Computed values

According to optB88-vdW, Ga substituting for Au (next to 4 In and 4 Sb) in Au3In3BiSb2 (P3m1) (1 in 12) (remark: doubtful: it includes the strain energy of another functional's geometry) has an energy of substitution of 0.68 eV.